{"compound": "Co adatom on a free-standing 1T-SnS₂ monolayer containing a single top-layer S vacancy", "method": "rev-vdW-DF2 on r2SCAN+rVV10 geometries", "remark": "not checked against measurements", "penetration barrier through the sheet from the most stable site [eV]": 2.50}
{"compound": "PF₃ on CO/Rh(111) at a precoverage of 4.0 CO/nm²", "system": "1.01 nm² cell", "method": "optB88-vdW//rev-vdW-DF2", "remark": "the same calculation in rev-vdW-DF2 missed its lab check on clean surfaces", "adsorption energy (negative values indicate binding) [eV]": -1.83, "weakening of adsorption relative to the clean surface (positive if weaker) [eV]": -0.02}